First-principles data

- Zn2Cu2Ca3As4 in P-3m1, (10-11) facet, Ca (out of CaAs) termination above Cu, As (out of CaAs) and As, from the bulk band edges: r2SCAN electron affinity 2.15 eV
- BaMgC2O6 in R-3m, (0001) facet, half a plane of Ba termination above CO3, from the bulk band edges: HSE06 electron affinity -1.47 eV